First-principles data

HSEsol run on PtSnTaS6 (Cm), ultrathin sheet, 2 layers finished: calculated band gap = 0.00 eV
DFT-r2SCAN run on Ga2Ni3Ba (P-1), (001) face, 13.9 Å film finished: calculated band gap = 0.00 eV